Ti$_3$Te$_5$Se (space group No. 157) by HSE06+D3(BJ) => volume 23.9 Å³/atom